Calculated properties

CoPtSi (F4̄3m) by HSE06 hybrid DFT → density of states N(E) averaged over approximately EF ± 0.2 eV 0.279 states/eV per atom, avg. Fermi velocity vF 10.15 10⁵ m/s
ZrIrPtZn (I4̄m2) by HSE12s+SOC → volume per atom 15.8 Å³ per atom